DFT results

At the PBEsol level, KTlInTiCl6 (R3) shows an enthalpy of mixing ΔH_mix from the R-3 end members Tl2InTiCl6 and K2InTiCl6 of 0.820 meV/atom, a Hill-averaged Poisson ratio of 0.386, a longitudinal acoustic velocity (polycrystalline average) of 2.471 km s⁻¹, a v_t (polycrystal) of 1.065 km s⁻¹ and an elastic Debye temperature θ_D of 117.2 K.